[PBEsol (partly with r2SCAN force constants) + T-matrix and Boltzmann transport] zinc-blende boron monoarsenide, Ge substituting for As (Ge(As)), charge -1, no free-carrier scattering, 1e20 defects/cm³ (remark: the same calculation in r2SCAN missed its lab check on dopants that give free carriers; the change in the bonds probably reaches beyond the atoms calculated): lattice thermal conductivity at 300 K (with only the defect's mass change) = 1210 W/(m K), lattice thermal conductivity at 300 K (with only the defect's force-constant change) = 694 W/(m K)
[transition-state theory on r2SCAN+rVV10 with PBEsol's prefactor] a single Mo adatom on Pd(111) (remark: this method missed its lab check on barriers; functionals disagree on its spin; the slab's magnetism may be an artefact): rate per path of hopping in the easiest direction (25 °C) = 2e+11 s⁻¹
[ωB97M-V/SMD//B3LYP-D4 with no outer waters] [GeF4(OH)2]²⁻ anion in water, octahedral, singlet: HOMO energy = -10.311 eV, LUMO energy (may be a diffuse state) = 0.906 eV, continuum solvation energy = -902.8 kJ/mol, dipole moment (about the center of mass) = 3.77 D
[r2SCAN+rVV10 + harmonic transition-state theory on rescaled r2SCAN geometries and vibrations] titanium mononitride (TiN) in Fm-3m, cubic, interstitial He diffusion, under 1 bar of He, as if the solution stayed dilute and no compound formed (remark: not checked against measurements): log10 of the permeability in atoms/(m s) (100 °C) = -64.3, log10 of the permeability in atoms/(m s) (400 °C) = -28.4, log10 of the permeability in atoms/(m s) (800 °C) = -11.8
[ωB97M-V//ωB97X-D3(BJ)] gas-phase dissociation ZnH(OtBu)⁺ → Zn(OtBu)⁺ + H (remark: not checked against measurements): dissociation energy at 0 K = 2.61 eV
[LDA] yttrium and gadolinium co-doped monoclinic Hf0.5Zr0.5O2 (P21/c) on 6.25% and 6.25% of cation sites respectively, with 3.12% of O sites vacant for charge compensation, stress-free, one quasi-random Hf14Zr14Y2Gd2O62 cell (remark: not checked against measurements): shortest edge of the pseudocubic cell = 5.119 Å, middle edge of the pseudocubic cell = 5.176 Å, longest edge of the pseudocubic cell = 5.263 Å
[HSE] oxygen vacancy occupied by one hydrogen atom in amorphous InGaZnO4 (quench rate 3 K/ps), mean over 3 sites with 1 In + 1 Ga + 1 Zn around the site (remark: a learned potential made the glass; not checked against measurements; leaves out levels buried in the valence band; some of its traps are shallow in r2SCAN, and may ionise in a larger cell): filled Kohn-Sham defect level relative to the conduction band minimum (charge -1) = -1.15 eV
[HSE06+rVV10 on r2SCAN+rVV10 geometries] one Rh atom on free-standing monolayer 1T-SnS2 with two S vacancies, one in each face and as close as they can be (remark: the same calculation in r2SCAN+rVV10 missed its lab check): binding energy (at its deepest site, against the free atom, positive if bound) = 5.79 eV, energy relative to the free atom (at the transition state for passing through) = -3.51 eV, energy relative to an adatom on the pristine sheet (at its deepest site) = -1.60 eV, energy relative to an adatom on the pristine sheet (at the transition state for passing through) = 0.68 eV